Calculated properties

formula; symmetry; case; theory; remark; result
vanadium aluminium carbide; P63/mmc, No. 194; vacancy-assisted Y migration, replacing aluminum, with an aluminum-site vacancy as its partner; r²SCAN; "not checked against measurements; an upper bound; activation energies built on it missed their lab check"; "migration energy in the (001) plane 0.91 eV; highest saddle-point energy for solute jumps, relative to the most stable solute–vacancy pair 0.28 eV"
5-fold site on the ScF3(100) surface; -; ligand transfer F* + HCOOH → HCOO* + HF, which hands HCOO to a top Sc atom (originally bonded to 5 F), surface unit cell of 1.62 nm²; ωB97M-V//r²SCAN+rVV10; not checked against measurements; "adsorption energy of the unreacted molecule (negative = exothermic) -1.82 eV; energy of the adsorbed products relative to the separated reactants, before desorption -1.48 eV; energy change of reaction at infinite separation of reactants and products, using the lowest-energy form of the surface found -0.82 eV"